Simulation summary

formula; space group; system; method; Young's modulus (at small strain) [GPa]
Ru₂Al₃; I4/mmm; Os2Al3-type structure, in tension along [001], other stresses relaxed; r²SCAN; 249
GaP; F4̄3m; in tension along [111], other stresses relaxed; r²SCAN; 173
GaN; P6₃mc; wurtzite structure, in tension along [10-11], other stresses relaxed; r²SCAN; 259
Ru; P6₃/mmc; in compression along [2-1-10], other stresses relaxed; r²SCAN; 512
CoSi₂; Fm3̄m; fluorite-type structure, in tension along [210], other stresses relaxed; r²SCAN; 184